With r²SCAN+rVV10 shifted to the HSE06 gap, we obtain for C6H10Cu4I4N8S2 in No. 2 an onset of direct absorption at 1 per μm of 3.15 eV, a calculated onset above band gap of 0.06 eV, an onset of direct absorption at 10 per μm of 4.23 eV, a direct absorption at 589 nm of 0.00 per μm and an efficiency of an ideal solar cell 0.5 μm thick by direct absorption of 2.9 %.